Simulation summary

DFT-HSE06 gives monoclinic Pb2Cd2S3Te (Cm, No. 8) (ε_[010] = +1.6%, uniaxial) a largest Te–ligand distance in the first coordination shell of 3.451 Å and a mean ε_trans of -0.643 %.